Computed values

ωB97M-V//ωB97X-D3(BJ) predicts that gaseous GaBr2(thf) (name: dibromo(tetrahydrofuran)gallium) (remark: not checked against measurements) has an adiabatic electron affinity for forming the anion as weakly bound fragments of 2.70 eV.
ωB97M-V//ωB97X-D3(BJ) gives gaseous CH3CH2NHCH2CH2 (remark: not checked against measurements) an electron affinity E(optimized neutral) − E(optimized anion) of 0.26 eV.
ωB97M-V//ωB97X-D3(BJ) predicts that gaseous CH3OCHC(CH3)2OH (remark: not checked against measurements) has an electron affinity E(optimized neutral) − E(optimized anion) of 0.38 eV.
PBE0-D3(BJ)//ωB97X-D3(BJ) predicts that gaseous SiFCl2Br (name: bromodichlorofluorosilane) (remark: not checked against measurements) has an electron affinity E(optimized neutral) − E(optimized anion) of 0.92 eV and a negative-ion vertical detachment energy of 2.89 eV.
r2SCAN-D4//ωB97X-D3(BJ) gives gaseous Y(OH)3 (name: trihydroxoyttrium) (remark: not checked against measurements; a structure keeps a stray imaginary mode) an electron affinity E(optimized neutral) − E(optimized anion) of 0.41 eV and a negative-ion vertical detachment energy of 0.54 eV.
ωB97M-V//ωB97X-D3(BJ) gives gaseous NbFCl (name: chlorofluoroniobium) (remark: not checked against measurements; a ground state's spin is unsure) an electron affinity E(optimized neutral) − E(optimized anion) of 1.26 eV and a negative-ion vertical detachment energy of 1.30 eV.
ωB97M-V//ωB97X-D3(BJ) predicts that gaseous In(nBu) (name: butylindium) (remark: not checked against measurements) has an electron affinity E(optimized neutral) − E(optimized anion) of 0.18 eV.
PBE0-D3(BJ)//ωB97X-D3(BJ) gives gaseous Ta(NtBu)Br2 (name: dibromo(tert-butylimido)tantalum) (remark: not checked against measurements; a ground state's spin is unsure) an electron affinity E(optimized neutral) − E(optimized anion) of 1.41 eV and a negative-ion vertical detachment energy of 1.48 eV.
r2SCAN-D4//ωB97X-D3(BJ) predicts that gaseous H3PO4 (name: phosphoric acid) (remark: not checked against measurements; the ion is at best metastable) has an electron affinity E(optimized neutral) − E(optimized anion) of 0.10 eV and a negative-ion vertical detachment energy of 0.61 eV.
r2SCAN-D4//ωB97X-D3(BJ) predicts that gaseous WOCl (name: chlorooxotungsten) (remark: not checked against measurements; a ground state's spin is unsure) has an electron affinity E(optimized neutral) − E(optimized anion) of 1.50 eV and a negative-ion vertical detachment energy of 1.62 eV.
B2GP-PLYP-D3(BJ)//ωB97X-D3(BJ) predicts that gaseous Zn(NMe2)2 (name: bis(dimethylamido)zinc) (remark: not checked against measurements; the ion is at best metastable) has an electron affinity E(optimized neutral) − E(optimized anion) of -0.06 eV and a negative-ion vertical detachment energy of 1.01 eV.
CCSD(T)//ωB97X-D3(BJ) predicts that gaseous GaH2(NHtBu) (name: (tert-butylamido)dihydridogallium) (remark: not checked against measurements; the ion is at best metastable) has an electron affinity E(optimized neutral) − E(optimized anion) of -0.07 eV and a negative-ion vertical detachment energy of 0.70 eV.